Calculated properties

Q: What does DFT-r2SCAN give for a Zn atom (bonded to 4 O; 3.25 Å from the defect) at an O vacancy (charge 0; the missing O was bonded to 2 In and 1 Ga; nearest metals Ga at 1.9 Å, In at 1.9 Å, In at 2.4 Å, Zn at 3.3 Å and Zn at 3.4 Å) in a-InGaZnO4 at a low density of 4.75 g/cm³ (remark: not checked against measurements; a learned potential made the glass; the structure isn't a minimum in HSE06; with the core hole its sign may differ)?
A: The Zn 1s binding energy shift in the initial-state approximation, relative to the Zn mean in the pristine film is 0.45 eV and the initial-state Zn 1s core-level shift (CLS) from the same atom's binding energy in the pristine structure is 0.23 eV.